Calculated properties

At the WC level, a (101)-oriented ScTe4 surface (P4/mcc) (9.7 Å film) shows a computed min. direct gap of 0.600 eV. According to r2SCAN, Ir3NiZr2 (R-3m) has a density of 14.13 g/cm3, a ⟨dNN⟩ of 2.644 Å, a cell parameter a of 5.267 Å, a cell parameter along the c axis of 12.00 Å, a mean interatomic distance between nickel and its 6 nearest neighbouring atoms of 2.513 Å and a mean interatomic distance between iridium and its 6 nearest neighbouring atoms of 2.593 Å. At the r²SCAN+rVV10 level, neutral Zr_Ni (6-fold site) in Ni8ZrLaB2 (P6/mmm) (36-atom cell) shows a mean density of states in a window of roughly ±0.4 eV centred on EF of 0.539 states/eV per atom. At the r2SCAN level, neutral Ga_La in GaNi3La2Ge4 (P-4m2) (30-atom cell) shows an average nearest-neighbor outward relaxation at the defect site of -0.066 Å and a maximum displacement of a host atom from its unrelaxed position of 1.780 Å. At the HSE06 level, Cd substituting for Zn (11-fold site) in Ir2AuZn4 (Cmmm) (1 in 16) shows a ΔE_sub of 0.65 eV. According to LDA, a (110)-oriented cubic double perovskite MoYBa2O6 surface (8.8 Å film) (remark: doubtful: it includes the strain energy of another functional's geometry) has a surface energy per unit area of 1.52 J m-2. According to HSE06, Nb_Ti in GaPd2Ti2Sb (I-42d) (12.5% Nb) has a computed largest gap near EF of 0.776 eV and a computed energy gap between occupied and unoccupied states of 0.000 eV. According to r2SCAN, TlSbTe2 (C2/m) has a density of 7.056 g/cm3, a ⟨dNN⟩ of 3.179 Å and a mean interatomic distance between antimony and its 6 nearest neighbouring atoms of 3.100 Å. When TlSbTe2 (R-3m) is measured, the density is 7.34 g/cm³ (X-ray density). According to WC, In4Ag4Se3S5 (P1) has a conduction-band effective mass of 0.07 m₀. At the LDA level, a neutral Y interstitial in Y3NiIn3Si2 (P31m) (27-atom cell, from the pure elements) (remark: doubtful: it includes the strain energy of another functional's geometry) shows an E_form of 2.77 eV. At the r2SCAN level, Cu14Au19Pt2 (P1) (close pair) shows a mean density of states in a window of roughly ±0.4 eV centred on EF of 0.296 states/eV per atom and a pairwise interaction energy ΔE_int (positive = repulsive) of 0.002 eV. According to HSE06, Yb6O6Se2S (P-31m) has a strong-absorption edge at α = 10 × 10⁴ cm⁻¹ of 5.302 eV, a reflectance R at λ = 589 nm of 14.26 %, a refractive index n (λ = 589 nm) of 2.213, an optical extinction coefficient at a wavelength of 589 nm of 0.000, a refractive index n (λ = 193 nm) of 2.781 and an optical extinction coefficient at a wavelength of 193 nm of 0.724.